Computed values

* NbSnS2Se2 (space group P-6m2, hexagonal): LDA (remark: without LO-TO splitting) maximum zone-center phonon frequency (no LO-TO splitting) 362 cm^-1
* WTe3Se8 (space group R-3m, rhombohedral), under 2 GPa: rVV10 (remark: without LO-TO splitting) maximum zone-center phonon frequency (no LO-TO splitting) 201 cm^-1
* CaSnAs2 (space group I-42d, tetragonal): HSE06 (remark: without LO-TO splitting) maximum zone-center phonon frequency (no LO-TO splitting) 243 cm^-1
* hcp Co (space group P63/mmc, hexagonal): EAM (force field) (remark: without LO-TO splitting) maximum zone-center phonon frequency (no LO-TO splitting) 360 cm^-1
* HfVSe2Te2 (space group P2/m): HSE06+D3(BJ) (remark: without LO-TO splitting) maximum zone-center phonon frequency (no LO-TO splitting) 262 cm^-1
* Ta3TiRh4 (space group I4/mmm, tetragonal): HSE12s (remark: without LO-TO splitting) maximum zone-center phonon frequency (no LO-TO splitting) 262 cm^-1
* MnCo3Ga4 (space group P4/mmm, tetragonal): PBEsol (remark: without LO-TO splitting) maximum zone-center phonon frequency (no LO-TO splitting) 264 cm^-1
* CdAs2 (space group I4122, tetragonal), -1.6% uniaxial deformation along [110]: r2SCAN (remark: without LO-TO splitting) maximum zone-center phonon frequency (no LO-TO splitting) 257 cm^-1
* MgGaAsO (space group Pca21): r2SCAN (remark: without LO-TO splitting) maximum zone-center phonon frequency (no LO-TO splitting) 454 cm^-1
* Zr2PdAl3 (space group R-3m, rhombohedral): r2SCAN (remark: without LO-TO splitting) maximum zone-center phonon frequency (no LO-TO splitting) 453 cm^-1
* Au3Ag2 (space group C2/m, monoclinic), +2.4% equibiaxial strain in (001): EAM (force field) (remark: without LO-TO splitting) maximum zone-center phonon frequency (no LO-TO splitting) 153 cm^-1
* Hf5Cd (space group P4/mmm, tetragonal): PBEsol (remark: without LO-TO splitting) maximum zone-center phonon frequency (no LO-TO splitting) 144 cm^-1